| Compound | Space group | Method | Result |
|---|---|---|---|
| InPdSb | #216 | r2SCAN | unscreened plasma energy of free electrons 5.60 eV; lowest plasmon 13.20 eV; sunlight absorbed by an opaque piece 41 %; daylight through a 10 nm film 15 %; mean interband ε2 from 800 to 2500 nm 18 |
| Ag2AuInSr | #44 | r2SCAN | permittivity at 633 nm (ε1) -16; permittivity at 633 nm (ε2) 11 |
| Cl6CoNaSc | #163 | r²SCAN+U | nearest neighbours (Co–Cl) 2.46 Å; nearest neighbours (Sc–Cl) 2.49 Å; nearest neighbours (Na–Cl) 2.82 Å |
| Ba2Fe3O8Y | #123 | r²SCAN+U | mean Bader charge (Ba) 1.56 e; mean Bader charge (Y) 2.26 e; mean Bader charge (Fe) 1.81 e; mean Bader charge (O) -1.35 e |
| Cs2NpBr6 | Fm-3m | r²SCAN+rVV10 | distance to the next valence band of its spin 0.00 eV |
| AuRhTi | #44 | r2SCAN | volume 15.7 Å³ per atom |
| F6MnNaRb2 | #139 | r²SCAN+U | field gradient Vzz (Rb) 1.67 ×10²¹ V/m²; field gradient's asymmetry (Rb) 0.00; quadrupole coupling size (Rb) 5.38 MHz; highest NQR line (Rb) 2.69 MHz; field gradient Vzz (Na) -0.78 ×10²¹ V/m²; field gradient's asymmetry (Na) 0.00 |
| Y2NbMnSi2 | P-4m2 | r2SCAN | field gradient Vzz (Mn) 3.49 ×10²¹ V/m²; field gradient's asymmetry (Mn) 0.00; quadrupole coupling size (Mn) 27.8 MHz; highest NQR line (Mn) 8.35 MHz; field gradient Vzz (Si) -1.43 ×10²¹ V/m²; field gradient's asymmetry (Si) 0.80 |